Computed values

Compound, Space group, Case, Theory, Remark, Result
RhAl, Pm-3m, "interstitial I, most stable site, I next to 2 Al and 4 Rh, host Al displaced off the lattice sites, I taken from HI with release of H2", PBEsol on rescaled r2SCAN geometries, "not checked against measurements; the small cell strains the interstitial, raising its energy", solution energy (without zero-point energy) 11.60 eV; solution energy (with zero-point energy from r2SCAN) 11.63 eV
hexagonal Ti₅Si₃, P6₃/mcm, "substitutional Nb on the Ti site, the lowest of the inequivalent sites, rich limits set by the pure elements or spontaneous vacancies, ignoring other compounds", r²SCAN, not checked against measurements, "solution energy (Ti-rich, Nb from bulk Nb) 0.22 eV; solution energy (Si-rich, Nb from bulk Nb) -1.09 eV"